Simulation summary

1. Zr2Nb2C3 [C2/m], (001) surface, 16.0 Å film: LDA near-Fermi-level density of states (DOS, window half-width ≈ 0.2 eV) 0.544 states/eV per atom
2. tetragonal Ti4IrAu [P4/mmm], (101) slab, 11.6 Å film: vdW-DF-C09 near-Fermi-level density of states (DOS, window half-width ≈ 0.2 eV) 0.748 states/eV per atom
3. SrIrNiZn, (11-20) film, about 8 Å thick, with Pt for the outermost Ir: HSE near-Fermi-level density of states (DOS, window half-width ≈ 0.2 eV) 0.291 states/eV per atom
4. hexagonal Mg2RhSi [P6_3/mmc], (10-10) slab, 3.6 Å film: r²SCAN (remark: doubtful) near-Fermi-level density of states (DOS, window half-width ≈ 0.2 eV) 0.319 states/eV per atom
5. orthorhombic Y2AgSe [Cmcm]: BLYP near-Fermi-level density of states (DOS, window half-width ≈ 0.2 eV) 0.591 states/eV per atom
6. rhombohedral BaIrNiCu [R3m], (11-20) slab, 6.3 Å film: r²SCAN near-Fermi-level density of states (DOS, window half-width ≈ 0.2 eV) 1.081 states/eV per atom
7. CaCu2Si [R-3m], (10-10) surface, 7.1 Å film: SCAN+rVV10 near-Fermi-level density of states (DOS, window half-width ≈ 0.2 eV) 0.272 states/eV per atom
8. trigonal In2GaNSb2 [P3m1]: r²SCAN near-Fermi-level density of states (DOS, window half-width ≈ 0.2 eV) 0.178 states/eV per atom
9. hexagonal MgB2: GGA-PBEsol near-Fermi-level density of states (DOS, window half-width ≈ 0.2 eV) 0.233 states/eV per atom, ⟨v_F⟩ 8.424 10⁵ m/s
10. Cu3Au-type TiIr3: OFR2 near-Fermi-level density of states (DOS, window half-width ≈ 0.2 eV) 0.686 states/eV per atom, ⟨v_F⟩ 4.755 10⁵ m/s
11. tetragonal Hf3NbCN2 [I4mm], (100) slab, 9.0 Å film: HSE near-Fermi-level density of states (DOS, window half-width ≈ 0.2 eV) 0.377 states/eV per atom
12. monoclinic La6Te3SeS2 [C2/m], (010) slab, 12.9 Å film: GGA-PBEsol near-Fermi-level density of states (DOS, window half-width ≈ 0.2 eV) 0.557 states/eV per atom
13. tetragonal MgTi2Pt2 [P4/mbm]: GGA-PBEsol near-Fermi-level density of states (DOS, window half-width ≈ 0.2 eV) 0.783 states/eV per atom
14. Zr2SbP [P63/mmc]: r2SCAN+SOC near-Fermi-level density of states (DOS, window half-width ≈ 0.2 eV) 0.245 states/eV per atom
15. tetragonal MgLaCu2Al [I-4m2], (100) slab, 8.3 Å film: LDA (remark: doubtful) near-Fermi-level density of states (DOS, window half-width ≈ 0.2 eV) 0.849 states/eV per atom
16. tetragonal Y2PdGe2 [P4/mbm], (100) slab, 13.5 Å film: optB88-vdW near-Fermi-level density of states (DOS, window half-width ≈ 0.2 eV) 0.579 states/eV per atom